First-principles data

DFT (r2SCAN) gives C_{i} in Ge2Sc3 (space group P4/mbm, no. 127) a binding energy for single-C insertion of 0.92 eV, a relaxation volume Ω_rel of an interstitial carbon atom of 4.5 Å^3 and a ΔM_tot of the cell on adding one C atom of 0.43 μB.